DFT results

clean amorphous Al2O3 surface, surface Al atom (bonded to 4 O, and to Cl of the adsorbate; 1.0 Å below the adsorbate-free surface's top heavy atom) beside reacted ZrCl4 (split into Cl3Zr (on Al and O) and Cl (on Al)), θ = 0.90 nm⁻² / HSE06 ΔSCF on r2SCAN+rVV10 geometries (remark: its lab check passed, but had no case like this; one small patch, and a learned potential made the glass; its calibration, in a metal, may not carry over; other products may be lower) / Al 2p3/2 core-level binding energy (CLBE, from the surface's pre-adsorption vacuum level, aligned to one measured peak): 80.31 eV